DFT results

Crystal  Symmetry  Case  Functional  Remark  Result  measured
CdIn2GeO6  No. 187  at 16 GPa  SCAN  -  DOS near EF (about ±0.2 eV) 0.081 states/eV per atom  -
B4 zinc oxide  -  -  PBE  -  harmonic mean of the directional hole effective masses 0.398 mₑ; shear modulus (VRH average) 40.26 GPa; modulus of elasticity (Hill average) 109.4 GPa; stiffness matrix element C11 185.9 GPa; stiffness matrix element C12 107.1 GPa  hole mass = 0.59 m_e (overall value), shear modulus = 46 GPa (polycrystal, 298 K), Young's modulus = 120 GPa (303 K), C11 = 209.7 GPa (zincite, single crystal, 298 K), C12 = 121.1 GPa (single crystal)
CrAlO2Cl2  No. 25  -1.5% [010] uniaxial strain  SCAN  -  harmonic mean of the directional hole effective masses 1.159 mₑ; max. atomic spin moment ms 2.724 Bohr magnetons  -
ScMnSe3  No. 12  -  LDA  -  total magnetic moment per atom 0.00 μB per atom  -
B2 CoAl  Pm-3m  at 6 GPa  PBE  -  DOS near EF (about ±0.2 eV) 0.401 states/eV per atom; mean Fermi velocity ⟨vF⟩ 2.946 10⁵ m/s; ħω_p (directional average) 4.023 eV; orientation-averaged ρλ product 17.05 10⁻¹⁶ Ω m²  -
Sr2BN2I  No. 166  -  PET-OMAD-S (machine-learned potential)  without LO-TO splitting  highest Γ-point phonon frequency 1705 1/cm  -
Cu4PtNi2Al  No. 166  at 6 GPa  PBEsol  -  calculated E_gap 0.00 eV  -
GeGa2Te4  No. 166  uniaxially strained by +3% along [0001], zero transverse strain  optB86b-vdW  -  DOS near EF (about ±0.2 eV) 0.376 states/eV per atom  -
CoI2 (cobalt(II) iodide)  No. 164  at 2 GPa  LDA  -  V/N 24.1 Å³ per atom  -
Mg2CdZnO4  No. 99  -  PBEsol  -  bulk modulus K 156 GPa  -
In3GaSe2S2  No. 156  -3% (0001) biaxial strain  r2SCAN+rVV10  without LO-TO splitting  highest Γ-point phonon frequency 313 1/cm  -
ZnIn2PbO6  No. 187  -  PBE  -  formation energy per atom -1.13 eV per atom  -